First-principles data

Compound; Symmetry; Case; Functional; Remark; Result
GaAs; F-43m; Si on As's site at the coherent twin boundary on (111), a rotation twin, charge -1; r2SCAN (VASP); "not checked against measurements; uncertain by about 0.005 eV from the potential step across the fault"; "segregation energy (on the site nearest the fault plane, negative if bound, from the side of the polar fault on which the guest's energy is lower) 0.020 eV; segregation energy (on the lowest site near the fault, negative if bound, from the side of the polar fault on which the guest's energy is lower) -0.001 eV"
monoclinic (P21/c) ZrO2 with Gd on 12.5% of the cation sites and Nb on 12.5% of the cation sites; -; stress-free, one quasi-random Zr24Gd4Nb4O64 cell; HSE06; not checked against measurements; mean optical permittivity 4.58
gas-phase reaction SiH3OCH(CH3)2 → SiH3OCHCH3 + CH3; -; -; PBE0-D3(BJ); not checked against measurements; "reaction enthalpy at 298 K 349.4 kJ/mol; reaction entropy at 298 K and 1 bar 175 J/(mol K)"
Hf₅NiSb₃; No. 193; r2SCAN structure; HSE06 + Boltzmann transport with a constant mean free path; "the same calculation in r2SCAN missed its lab check; the mean Hall coefficient's sign depends on the scattering that is assumed; so anisotropic that a polycrystal's value can lie far from the mean"; "ordinary weak-field Hall coefficient at 295 K (negative if electron-like) (field along a) 3.69 ×10⁻¹⁰ m³/C; ordinary weak-field Hall coefficient at 295 K (negative if electron-like) (field along c) 3.59 ×10⁻¹⁰ m³/C; ordinary weak-field Hall coefficient at 295 K (negative if electron-like) (averaged over directions) 3.65 ×10⁻¹⁰ m³/C"